Computed values

| compound | case | functional | remark | result |
|---|---|---|---|---|
| the reaction Ni(iPr-dad)2* → Ni(iPr-dad)* + iPr-dad* on Al/Ni-terminated NiAl(110) precovered with 21.9 Ni per nm² | 1.64 nm² cell, iPr-dad: 1,4-diisopropyl-1,4-diazabutadiene | harmonic transition-state theory on RPBE//rev-vdW-DF2 | the barrier may be far too high, as the path may not begin at the reactant's lowest pose; may include the slab's own magnetism; the program warned about an electronic state; DFT didn't follow the whole path; may be too fast, as any rise to the separated fragments isn't counted | log10 of the reactive sticking probability at 300 °C -18.7 |
| the reaction Ru(Me-amd)2(CO)2* → Ru(CH3NC(CH3)NCH2)(Me-amd)(CO)2* + H* on Ru/Si-terminated CsCl-type RuSi(110) | Me-amd: N,N'-dimethylacetamidinate | rev-vdW-DF2 | this method missed its lab check; the barrier may be too low, as DFT didn't follow the whole path | barrier height from the adsorbed reactant to the transition state 1.01 eV; E_TS relative to the gas-phase reactant -0.28 eV |